r²SCAN+rVV10//rev-vdW-DF2 predicts that NH2 adsorbed on Ir(111) with a precoverage of 3.9 NH nm⁻² (A = 1.03 nm²) (remark: the same calculation in rev-vdW-DF2 missed its lab check on clean surfaces; the layer has a lower arrangement that the search missed; the search may have missed a lower arrangement of the layer) has a formation energy (against NH3(g) and H2(g)) of -0.19 eV and a change in adsorption energy from the clean surface (positive if weaker) of 0.42 eV.
HISS gives a B interstitial defect (B_i) in 4H-carborundum (total magnetization (μB): 0 for q = +3, 1 for q = +2, metastable minimum for q = +2) (remark: one vibration describes it poorly; such barriers missed their lab check, and real ones can be far lower) a classical capture barrier from the configuration-coordinate curves (hole capture at charge +2) of 0.31 eV.
transition-state theory on r²SCAN+rVV10 gives MoCl5 adsorbed on a full inhibitor layer of 1,2,4-triazole (bound by triazole → C2H2N3* + ½ H2; 5.6 per nm²), less one molecule per cell, on bare TiN(100) surface (supercell area of 1.78 nm²) (remark: not checked against measurements; with estimated vibrations) a Arrhenius activation energy of molecular desorption (400 °C) of 1.43 eV, a log10 of the prefactor of molecular desorption in s⁻¹ (400 °C) of 19.3, a log10 of the rate constant of molecular desorption in s⁻¹ (250 °C) of 5.5, a log10 of the rate constant of molecular desorption in s⁻¹ (400 °C) of 8.6 and a log10 of the rate constant of molecular desorption in s⁻¹ (550 °C) of 10.5.
r²SCAN with a full core hole gives an O atom (neighbours Zn at 1.99 Å (which has 4 O), In at 2.05 Å (4 O), In at 2.12 Å (5 O), Zn at 2.12 Å (4 O); 3.0 Å from the defect) at an O vacancy (charge 0; the missing O was bonded to 1 In, 1 Ga and 1 Zn; nearest metals Ga at 1.6 Å, Zn at 1.6 Å, In at 2.0 Å, In at 3.5 Å and Ga at 3.6 Å) in non-crystalline In–Ga–Zn oxide with [In]:[Ga]:[Zn] = 2:1:2 (spectrum broadened by 1 eV, photon energies calibrated using the experimental ZnO peak) (remark: not checked against measurements; a learned potential made the glass) a peak cross-section of the O K-edge absorption (1st of 2 peaks) of 0.80 Mb and a peak cross-section of the O K-edge absorption (2nd of 2 peaks) of 0.74 Mb.
ωB97M-V//ωB97X-D3(BJ) gives the gas-phase dissociative electron attachment e⁻ + NI3 → NI2 + I⁻ (remark: not checked against measurements) a thermochemical threshold energy at 0 K of -1.98 eV.
ωB97M-V//ωB97X-D3(BJ) (ωB97X-V for some structures) gives the ligand redistribution WOCl4(g) + Zn(C2H5)2(g) → WO(C2H5)Cl3(g) + Zn(C2H5)Cl(g) a Eckart tunneling factor at the highest transition state (100 °C) of 1, a Eckart tunneling factor at the highest transition state (200 °C) of 1, a Eckart tunneling factor at the highest transition state (300 °C) of 1 and a Eckart tunneling factor at the highest transition state (400 °C) of 1.
r2SCAN predicts that an O atom (bonded to 2 In and 1 Zn; 2.46 Å from the defect) at an O vacancy holding one H (charge -1; as H on metal; the missing O was bonded to 2 In and 2 Ga; nearest metals Ga at 2.1 Å, In at 2.4 Å, Ga at 2.4 Å, In at 2.8 Å and In at 3.2 Å) in amorphous InGaZnO4 (cooled at 270 K/ps) (remark: not checked against measurements; a learned potential made the glass; it may ionize in a larger cell; metals trap two of the electrons, and in HSE06 such forms are almost never as stable as charge +1; includes a lasting rearrangement of the glass; without the cell's charged background, about 0.2 eV higher per unit of positive charge; with the core hole its sign may differ) has an initial-state O 1s binding-energy shift (relative to its element's mean in the defect-free film) of -0.21 eV and an initial-state O 1s binding-energy shift (relative to the same atom without the defect) of 0.10 eV.
HSE06 on r²SCAN geometries predicts that the inversion domain boundary of the type IDB* on (10-10) in BeO (space group P63mc) (under 2% compressive biaxial strain in the plane, repeated every 30 Å) (remark: not checked against measurements) has a calculated band gap narrowing of 0.050 eV, a valence band edge relative to the perfect crystal's of 0.035 eV, a conduction band edge relative to the perfect crystal's of -0.015 eV and a calculated band gap without the fault of 9.854 eV.
RPBE//rev-vdW-DF2 gives the reaction HCl* + O* → OH* + Cl* on Mo(110) (remark: no saddle, as the path falls straight to the products; the top lies below the separated reactants or products) an energy of the proposed path's top above the separately adsorbed reactants of -0.02 eV.
LDA gives antipolar orthorhombic (Pbca) Hf0.5Zr0.5O2 with Y on 6.25% of the cation sites, Ti on 3.12% of the cation sites and compensating vacancies on 1.56% of the O sites (stress-free, one quasi-random Zr15Hf14Y2TiO63 cell) (remark: not checked against measurements) an energy relative to the polar Pca21 phase of -7.9 meV per formula unit.
ωB97M-V//PBE0-D3(BJ) gives the gas-phase reaction CH2CHI → CH2CH + I a reaction enthalpy at 298 K of 259.7 kJ/mol.
r²SCAN on r²SCAN+rVV10 geometries predicts that a substrate-free TiO2 film (tetragonal rutile, P42/mnm) with (100) orientation and 6 layers of cations (2 by 2 cell, top and bottom faces each with 3 × (O removed, NH put in its place) per 54 Å² cell) (remark: not checked against measurements; these methods wrongly put other TiO2 phases below rutile) has an energy relative to the bulk rutile (P42/mnm) phase and free NH3 and H2O at 0 K of 538.1 meV per cation.
r2SCAN gives a Pt-for-Zr substitution (Pt_Zr) in monoclinic zirconium(IV) oxide (space group No. 14) a Bader charge of the Pt atom (defect charge +2) of 1.94 e, a Bader charge of the Pt atom (defect charge +1) of 1.82 e, a Bader charge of the Pt atom (defect charge 0) of 1.65 e, a Bader charge of the Pt atom (defect charge -2) of 0.90 e and a Bader charge of the Pt atom (defect charge -4) of 0.02 e.
r²SCAN on r²SCAN+rVV10 geometries gives a surface Al atom (bonded to 6 Ni and 4 Al, and to Cl of the adsorbate; 0.1 Å above the adsorbate-free surface's top heavy atom; one of 2 alike) beside reacted SiCl4 (split into Cl3Si (on Al and Ni) and Cl (on Al and Ni)) on bare NiAl(110) (coverage 1.08 per nm²) (remark: other products may be lower) a Bader charge of Al (ground state) of 1.70 e and a Bader charge of Al (with the core hole, counting its charge) of 0.19 e.
a mean-field microkinetic model on RPBE//rev-vdW-DF2 (worse than guessing on published processes) gives thermal ALD of Ru on Ru(0001) from Ru(chd)(CO)3, then O2, then CH3OH (doses: 10 Pa for 2 s then 100 Pa for 10 s then 100 Pa for 10 s, with 5 s purges, chd: 1,3-cyclohexadiene) (remark: this model missed its lab check; the model has no sink for the precursor's carbon, so any that stays limits growth; no growth of Ru, with solid RuO2 favoured; that may be false, as this functional puts deposition too far uphill) a net Ru growth per cycle (100 °C) of 0.00 atoms/nm².
r²SCAN-D4/SMD//B3LYP-D4 gives Ge–O bond cleavage in GeH2(SiH3)-OH (a cluster model of SiGe) by H2O2 in aqueous solution with the reagent's O–O bond left intact (explicit solvation by 3 further H2O, 1 mol dm⁻³ etchant, by an associative mechanism) (remark: this method missed its lab check; the change with temperature is unreliable) a log10 of the Eyring rate per bond in s⁻¹ (80 °C, 1 mol/L of etchant) of 0.7.
r2SCAN gives a H interstitial defect (H_i) in α-tin(II) oxide (space group No. 129) (charge +1, atom: Sn with 3 O at 2.12 to 2.19 Å, 4.1 Å from the defect) a Bader charge of Sn (ground state) of 1.27 e and a change in the Bader charge of Sn (from the perfect crystal) of -0.05 e.
ωB97M-V//r²SCAN+rVV10 gives the reaction Pb* + 2 F* → Pb vacancy + PbF2(g) at a top Pb atom (originally bonded to 7 F) on β-PbF2(111) (1.35 nm² cell) (remark: not checked against measurements; the vacancy's form may be peculiar to r2SCAN+rVV10) a desorption energy of the etch product of 2.92 eV.
CCSD(T)//ωB97X-D3(BJ) gives the gas-phase ion-pair formation e⁻ + Ga(OH)3 → Ga(OH)2⁺ + OH⁻ + e⁻ (remark: not checked against measurements) a thermochemical threshold energy at 0 K of 10.44 eV.
r²SCAN+rVV10//rev-vdW-DF2 gives CCN(ads) → CN(ads) + C(ads) on θ-CuAl2(001) with Al termination (remark: the same calculation in rev-vdW-DF2 missed its lab check; the surface itself rearranges) an activation barrier from the adsorbed reactant of 2.04 eV.
LAK on r²SCAN geometries predicts that a Zn atom (neighbours O at 1.94, 2.00, 2.02 and 2.21 Å; H at 1.69 Å; nearest metal In at 2.91 Å; 1.69 Å from the defect) at interstitial H (charge 0; as H on metal; nearest metals Zn at 1.7 Å, In at 2.2 Å, Zn at 2.6 Å, Ga at 3.0 Å and Ga at 3.2 Å) in amorphous In-Ga-Zn oxide (In:Ga:Zn = 5:1:3) (remark: a learned potential made the glass; the structure isn't a minimum in HSE06; this form is never the stable one in HSE06) has a net s spin on the atom (in its PAW sphere) of -0.011 electrons, a net p spin on the atom (in its PAW sphere) of 0.005 electrons and a net d spin on the atom (in its PAW sphere) of 0.088 electrons.
r²SCAN ΔSCF predicts that an In atom (with a share of the trapped electrons; neighbours O at 2.13, 2.13 and 2.49 Å; nearest metal In at 2.95 Å; 2.92 Å from the defect) at interstitial H (charge -1; as a hydroxyl; nearest metals In at 2.7 Å, In at 2.7 Å, In at 2.9 Å, In at 3.0 Å and Ga at 3.0 Å) in amorphous In-Ga-Zn oxide (In:Ga:Zn = 3:1:1) (remark: not checked against measurements; a learned potential made the glass; metals trap two of the electrons, and in HSE06 such forms are almost never as stable as charge +1; without the cell's charged background, about 0.2 eV higher per unit of positive charge) has a core-level In 3d binding-energy shift (relative to its element's mean in the defect-free film) of -0.05 eV.
r²SCAN+rVV10//rev-vdW-DF2 predicts that SiBr3N(CH3)2 adsorbed on Si-terminated tetragonal WSi2(112) (remark: the same calculation in rev-vdW-DF2 missed its lab check) has an adsorption energy (negative if bound) of -1.13 eV and a formation energy (against CH4(g), NH3(g), SiH4(g), HBr(g) and H2(g)) of -1.98 eV.
r²SCAN+rVV10 predicts that a Pca2_1 HfO2 (100) slab in vacuum (6 cation layers) (polar c axis, 2×1 supercell, clean surfaces) (remark: not checked against measurements) has a surface stress along the cell's 10.03 Å edge (positive if tensile) of 1.31 N/m, a surface stress perpendicular to the cell's 10.03 Å edge (positive if tensile) of 1.11 N/m and a magnitude of the shear surface stress along the cell's 10.03 Å edge of 5.86 N/m.
ωB97M-V//ωB97X-D3(BJ) gives the electron-attachment-induced fragmentation of vapor-phase C3H6 into CH3CHCH⁻ and neutral H (parent molecule: propene) (remark: not checked against measurements) a thermochemical threshold energy at 0 K of 3.97 eV.
r2SCAN predicts that Pca2_1 HfO2:(Y,Ti) with 6.25% Y and 3.12% Ti on the cation sublattice and 1.56% charge-compensating V_O on the O sublattice (stress-free boundary conditions, one quasirandom Hf29Y2TiO63 simulation cell, whole-cell polarization switching that swaps polar and spacer layers) (remark: not checked against measurements) has an energy of the reversed state relative to the start, with the dopants left in place of 7.3 meV per formula unit and a spontaneous polarization (half the charge switched along c) of 47.8 μC/cm².
RPBE//rev-vdW-DF2 gives Cl–H bond cleavage in adsorbed HCl, leaving Cl* and H*, on CoSi(100) with mixed Co/Si termination (remark: not checked against measurements) a reaction energy (each species adsorbed separately) of -0.89 eV.
rev-vdW-DF2//r²SCAN+rVV10 gives the reaction Sr* + 2 F* + 2 H2(g) → Sr vacancy + SrH2(g) + 2 HF(g) at a top Sr atom (originally bonded to 7 F) on (111) surface of SrF2 (cell area 1.29 nm²) (remark: r2SCAN+rVV10 missed its lab check on which materials etch) an overall reaction energy per atom removed of 10.81 eV.
r²SCAN+rVV10 predicts that cation-deficient wurtzite Al0.67Sc0.33N with 4.17% of cation sites vacant to compensate O on 12.5% of anion sites (no applied stress, one quasirandom Al30Sc16N42O6 supercell, single-domain homogeneous reversal by way of the h-BN-type structure) (remark: not checked against measurements) has a switching barrier of 96.2 meV per formula unit and an energy of the reversed state relative to the start, with the dopants left in place of 21.6 meV per formula unit.
LDA gives polar orthorhombic (Pca21) Hf0.5Zr0.5O2 with Ca on 3.12% of the cation sites and compensating vacancies on 1.56% of the O sites (biaxially strained (0%) (001) film, one Zr16Hf15CaO63 special quasi-random supercell, monodomain state, direction 1 the long axis and direction 3 the polar axis, with P measured from fluorite) (remark: not checked against measurements) a piezoelectric constant d33,f of a clamped film (along its normal) of -3.86 pm/V.
r²SCAN ΔSCF on HSE06 geometries gives a Si atom (bonded to 4 O at 1.58 to 1.76 Å; 3.0 Å from the defect's centre; 5.4 Å into the amorphous SiO2 from the interface) at an O vacancy (charge +2; 3.0 Å into the amorphous SiO2 from the interface) in a stack of all-amorphous SiO2-on-InGaZnO4 stack (remark: atoms' shifts narrowly missed their lab check; one small model of the interface; includes a wider rearrangement of the stack; atoms move off their sites; the frozen core made Si's shifts 12% too large in test molecules; not converged with the cell's size) a core-level Si 2p binding-energy shift (relative to the same atom without the defect) of 1.57 eV.
PBEsol + Kubo-Greenwood gives randomly placed Ni vacancies in NiSi2 (space group Fm-3m) (5.8 per 100 lattice sites, or 17% of the Ni sites, atoms at rest, averaged over directions) (remark: not checked against measurements) a residual resistivity of 46.3 μΩ cm and a residual resistivity per defect concentration of 8.0 μΩ cm per % of sites.